scalar-relativistic r2SCAN predicts that an isolated pair of neutral Cu and Ba atoms (lowest electronic state found, spin-unrestricted) has a S² expectation value at an internuclear distance of 0.3 Å of 0.75, a S² expectation value at an internuclear distance of 0.35 Å of 0.75, a S² expectation value at an internuclear distance of 0.4 Å of 0.75, a S² expectation value at an internuclear distance of 0.45 Å of 3.76, a S² expectation value at an internuclear distance of 0.5 Å of 8.75 and a S² expectation value at an internuclear distance of 0.6 Å of 3.76.
r2SCAN+rVV10 predicts that an inhibitor layer of chlorotrimethylsilane (bound by SiMe3Cl + H* → SiC3H9* + HCl) on methylated a-SiO<sub>2</sub> slab modeling SiOCH, bearing 2.8 Si-CH<sub>3</sub> groups and 1.4 OH groups per nm² (simulation cell cross-section 1.45 nm²) (remark: this method missed its lab check on layers' densities and losses; another form might fill its gaps; one patch of a glass that a learned potential made; the slab may have a lower form; this layer may not form) has a saturated surface coverage, with filling stopped when sites run out or the energy gain per further molecule is more than 0.5 eV below that of the first of 0.7 molecules per nm².
CCSD(T)//ωB97X-D3(BJ) predicts that the gas-phase dissociative ionization e⁻ + ZrF2Cl → ZrFCl + F⁺ + 2 e⁻ (remark: not checked against measurements) has a thermochemical threshold E<sub>th</sub>(0 K) of 24.28 eV.
DD-PBE0 on HSE06 geometries predicts that interstitial Si in β-Si3N4 (space group P63/m) (charge +3, spin 1/2, about Cs symmetry, nucleus: N with 4 Si at 1.81 to 1.90 Å, 4.07 Å from the atom with the most spin) has a ¹⁴N isotropic hyperfine coupling constant of 1.09 MHz, a ¹⁴N anisotropic hyperfine constant b (A∥ = a + 2b) of 0.23 MHz, a C<sub>Q</sub>(¹⁴N) of -0.69 MHz and a spin density integrated over the atom's Voronoi cell of 0.003 electrons.
r2SCAN with HSE06 band edges predicts that a substitutional Co impurity at the Ga site in ZnInGaO<sub>4</sub> (space group R3m) (remark: a further charge may be stable; this method missed its lab check) has a maximum stable charge state, q<sub>max</sub> of 2 e and a lowest stable net charge of -1 e.
rev-vdW-DF2 gives multilayer WS<sub>2</sub> with 8 layers in the AbA-BcB-CaC-AbA-BcB-CaC-AbA-BcB configuration (anion positions in capital letters, lowest atomic plane first) (remark: not checked against measurements) a mean electrostatic potential at the atomic positions in layer 2 referenced to that in layer 1 (bottom layer counted first) of -52.3 mV, a mean electrostatic potential at the atomic positions in layer 3 referenced to that in layer 2 (bottom layer counted first) of -61.1 mV, a mean electrostatic potential at the atomic positions in layer 4 referenced to that in layer 3 (bottom layer counted first) of -61.2 mV, a mean electrostatic potential at the atomic positions in layer 5 referenced to that in layer 4 (bottom layer counted first) of -61.1 mV, a mean electrostatic potential at the atomic positions in layer 6 referenced to that in layer 5 (bottom layer counted first) of -61.2 mV and a mean electrostatic potential at the atomic positions in layer 7 referenced to that in layer 6 (bottom layer counted first) of -61.3 mV.
r2SCAN+rVV10 predicts that the removal of one surface atom as H2O(g) on initially clean (10-10) facet of wurtzite-phase ZnO with HCl adsorbed to an areal density of 3.0 × 10¹⁴ cm⁻² (1.34 nm^2 surface supercell) (remark: not checked against measurements; an upper bound) has an energy required for removal at the least strongly held site found, any ligands being taken from the surface of 2.17 eV.
PBEsol on HSE06 geometries gives a Hf interstitial defect in Si-I (charge +1, spin 3/2, about Td symmetry, nucleus: Si with 4 Si at 2.35 to 2.36 Å, 5.96 Å from the atom with the most spin, mean of 12 alike) a spin density integrated over the atom's Voronoi cell of 0.011 electrons.
RPBE gives Ag on the Si site at the (110) twin boundary in MnP-type NiSi (solute concentration per unit boundary area: 1.47 nm⁻²) (remark: not checked against measurements) a segregation energy from the same sort of site in bulk NiSi (negative if bound) at the most stable site of -0.49 eV.
CCSD(T)//ωB97X-D3(BJ) predicts that the electron-induced heterolytic dissociation CHF<sub>2</sub>OCH<sub>3</sub> → CHF<sub>2</sub>O⁻ + CH<sub>3</sub>⁺ in the gas phase (parent molecule: difluoromethyl methyl ether) (remark: not checked against measurements) has a thermochemical threshold E<sub>th</sub>(0 K) of 10.00 eV.
ωB97X-D3(BJ) predicts that an intermediate of the gas-phase ligand exchange Ir(C2H4)2Cp + AlCl3 → Ir(C2H4)2Cl + AlCpCl2 (singlet state, old and new bonds both present) has an entropy relative to the separated reactants at 298 K and 1 bar of -179.8 J/(mol K) and a Hirshfeld partial charge summed over the first reactant's atoms of 0.18 e.
HSE06 predicts that wurtzite Al0.83Sc0.17N with Ga on 33.3% of the cation sites (stress-free, one quasi-random Al24Ga16Sc8N48 cell) (remark: not checked against measurements) has an a of 3.202 Å and a cell parameter c of 5.091 Å.
r2SCAN+rVV10 predicts that the reaction Ta(NMe2)5 → C10H29N5Ta* + H* (by C-H scission; Ta(NMe2)5 = pentakis(dimethylamido)tantalum) at a full inhibitor layer of bis(dimethylamino)dimethylsilane (bound by SiMe2(NMe2)2 → SiC6H17N2* + ½ H2; 1.9 per nm²) on clean Ru(0001) (simulation cell cross-section 1.57 nm²) (remark: an unconfirmed saddle; the inhibitors move aside, over an unknown barrier) has a C–H distance between the reacting atoms in the transition state of 1.88 Å, a H–Ru distance between the reacting atoms in the transition state of 3.22 Å and a C–Ru distance between the reacting atoms in the transition state of 3.71 Å.
transition-state theory on optB88-vdW//r2SCAN+rVV10 predicts that the reaction HfCp(NMe2)3 → C11H22HfN3* + H* (by C-H scission; HfCp(NMe2)3 = (cyclopentadienyl)tris(dimethylamido)hafnium) at a full inhibitor layer of 2,2,6,6-tetramethyl-3,5-heptanedione (enol) (bound by Hthd → C11H19O2* + ½ H2; 1.3 per nm²), less one molecule per cell, on clean Cu(111) (supercell area 1.48 nm², p<sub>gas</sub> = 10 Pa) (remark: not checked against measurements; the inhibitors move aside, over an unknown barrier; with estimated vibrations) has an activation energy of the reaction from the adsorbed state, from the local Arrhenius slope at 250 °C of 0.60 eV, a log10 k<sub>fwd</sub> (k<sub>fwd</sub> in s⁻¹, adsorbed reactant) at 250 °C of 6.9 and a log10 γ (γ = reaction probability per collision) at 250 °C of 0.0.
LAK on r2SCAN geometries gives an In atom (bonded to 5 O at 2.05 to 2.23 Å) (the lower in coupling of 2 such) in amorphous In-Zn oxide (In:Zn = 5:1) (defect-free, quenched sample 2) (remark: such values missed their lab check, which had only other elements; a learned potential made the glass) a QCC C_Q for In-115 of 177 MHz.
r2SCAN gives Ce-alloyed polar Pca2₁ ZrO<sub>2</sub> with Ce on 6.25% of cation sites (epitaxially strained to the (111) plane of the polar phase at +2% biaxial strain, in its own lowest-energy orientation, single Zr<sub>30</sub>Ce<sub>2</sub>O<sub>64</sub> SQS) (remark: not checked against measurements) a relative energy (polar Pca2_1 film = 0) of 0.0 meV per formula unit.
r2SCAN gives O interstitial in 3:2:1 (In:Ga:Zn) amorphous In-Ga-Zn oxide (at a site where it rests at charge 0 as a peroxide ion, with O bonded to In at 2.13 Å, and O bonded to In at 2.26 Å, In at 2.36 Å, In at 2.37 Å) (remark: a learned potential made the glass; not checked against measurements, and a related check on crystals missed; the RPA puts such levels lower in energy; one site in one model) an E<sub>c</sub> − ε(0/−2) of 0.46 eV.
r2SCAN gives a substitutional Br impurity at the O site in sapphire (Al<sub>2</sub>O<sub>3</sub>) (overall spin moment 0 μB when the defect charge is +5, 1 μB when it is +4) (remark: it has rearranged away from the named sites; one charge is never the lowest (negative U); an unsure charge correction) a ΔQ in the one-dimensional configuration coordinate diagram (+5/+4) of 3.40 amu^½ Å and a maximum ionic displacement between the +5 and +4 charge states of 0.33 Å.
PBEsol gives rutile-structured TiO<sub>2</sub> with 2 aluminum substituted for titanium and 1 missing oxygen atom per 16 formula units (lowest-energy configuration found, (101) film strained 50% of the way to the IrO<sub>2</sub> lattice, space group P1, ideal rutile axes) (remark: not checked against measurements; the rutile cell can't hold a distortion that may lower it; functionals give different space groups; for one orientation of the dopants) a lattice constant a of 4.603 Å, a b-axis lattice constant of 4.526 Å, a unit-cell edge length c of 2.938 Å, a V<sub>f</sub>.u. of 30.60 Å^3 and a maximum lattice angle deviation from 90° of 1.1 deg.
RPBE gives a substitutional Cl impurity at the Si site in Ru<sub>2</sub>Si (space group Pnma) (remark: not checked against measurements) a formation energy relative to the most stable Cl site in the extreme Ru-rich limit, where a native defect has zero formation energy of 0.00 eV, a formation energy relative to the most stable Cl site in the extreme Si-rich limit, where a native defect has zero formation energy of 1.34 eV and a ΔE<sub>f</sub> relative to the most stable Cl site (midpoint chemical potentials) of 0.36 eV.
r2SCAN+rVV10 gives atomic H on the mono-Cl Ge(100) 2×1 dimer surface (adsorbate surface density 0.78 × 10¹⁸ m⁻²) (remark: distant slab atoms move, so it may depend on the cell's size; a bond of the surface opens) a d<sub>min</sub>(H_ads-Ge_surf) of 1.53 Å.
rev-vdW-DF2 predicts that a 4-layer stack of BN in Ab Ca Ac Cb stacking (anion positions in capital letters, lowest atomic plane first) (remark: not checked against measurements) has a fixed lattice constant (a = a<sub>monolayer</sub>) of 2.509 Å, a per-interface interlayer cohesive energy of 21.11 meV/Å², a change in electrostatic potential from the bottom vacuum to the top vacuum of 0.0 mV and a vertical 2D polarization (up is positive) of 0.000 pC/m.
HSE06 predicts that a vacancy of O next to a vacancy of O in monoclinic ZrO2 (space group P21/c) (in its lowest form at each charge) (remark: its two charges lie on unlike sites or axes; not checked against measurements) has an ε(+1/0) − E<sub>v</sub> of 4.09 eV, a pressure coefficient of ε(+1/0) − E<sub>V</sub> of 7 meV/GPa and a pressure coefficient of E<sub>C</sub> − ε(+1/0) of -11 meV/GPa.
PBEsol at r2SCAN's lattice gives a H interstitial defect adjacent to a substitutional Y impurity at the Hf site in HfZrO<sub>4</sub> (space group Pc) (polar orthorhombic phase, Hf and Zr in alternate (001) planes, charge -2, C1 symmetry, local vibrational mode: the 3rd highest of 3) a vibrational frequency in the harmonic approximation of 1057 cm^-1.